Computed values

Q: What does HSE06@PBE give for BaCdAsF in P4/nmm, #129 (using the BaCdPF cell parameters)?
A: The calculated bandgap energy is 1.7 eV.

Q: What does PET-MAD-S 1.6 (machine-learned potential) give for rhombohedral Al4C3 in R-3m, #166?
A: The E_f is -0.2 eV per atom.
In the lab, it shows a formation enthalpy of -51.6 kcal/mol (298 K).

Task: estimate the HSE06@PBE result for ordered Ga0.75Al0.25Sb in Cm, #8 (biaxial ε∥ = +1.2%, (001) plane).
Answer: calculated bandgap energy 0.7 eV

Task: estimate the AM05 result for Ge2CO6 in C222 (at 7.5 GPa) (remark: doubtful).
Answer: harmonic mean of the directional hole effective masses 2.696 m_0

Q: What does RPBE give for NbAl5 in P6322, #182?
A: The mean atomic volume is 17 A^3/atom.

Q: What does PBEsol give for TiNb2MoN4 in P-3m1, #164 (biaxial ε∥ = -1.5%, (0001) plane)?
A: The calculated bandgap energy is 0.0 eV.

Task: estimate the LDA (VWN) result for TiPdSi2 in Pmc21 (-1% biaxial strain in the (100) plane).
Answer: density of states N(E) averaged over approximately EF ± 0.2 eV 0.446 states/eV per atom

Task: estimate the r2SCAN result for LiFeMn2O6 in R3, #146.
Answer: largest atomic spin magnetic moment 3.711 Bohr magnetons

Q: What does LDA give for CdMnS2 in Cm, #8 (ε_[010] = -1.6%, uniaxial)?
A: The calculated bandgap energy is 1.1 eV.
When unstrained Mn0.5Cd0.5S (alloy) is measured, the optical gap is 2.24 eV (powder, direct-gap plot, (αhν)^2, diffuse reflectance Tauc plot).

Q: What does PBE+rVV10L give for α-ZnAl2S4 (ε_[110] = +1.6%, uniaxial)?
A: The harmonic mean of the directional hole effective masses is 0.626 m_0.

Q: What does r2SCANh give for Li3As in I4/mmm, #139 (using the Li3Sb cell parameters)?
A: The calculated bandgap energy is 1.9 eV.

Q: What does GFN1-xTB (tight binding) give for Ge7Si3 in R3m?
A: The bulk modulus is 73 GPa.

Q: What does SCAN give for TiPd in R-3m, #166?
A: The average Fermi velocity is 3.067 10⁵ m/s.

Task: estimate the PET-OMat-S (machine-learned potential) result for ordered PbSe0.8Te0.2 in C2/m, #12.
Answer: E_f -0.5 eV per atom

Q: What does LAK give for InN in P-6m2, #187?
A: The density of states N(E) averaged over approximately EF ± 0.2 eV is 0.046 states/eV per atom and the E − EWZ is 634.9 meV atom⁻¹.

Q: What does PET-OMat-S (machine-learned potential) give for CuAu-I ordered In0.5Ga0.5As in P-4m2, #115?
A: The elastic stiffness constant C44 is 37.24 GPa, the ν_VRH is 0.265, the Vickers hardness HV from an empirical formula is 4.353 GPa, the vL (polycrystal) is 4.164 km s⁻¹, the transverse sound velocity vt of the polycrystalline aggregate is 2.354 km s⁻¹ and the θD from elastic constants is 260.8 K.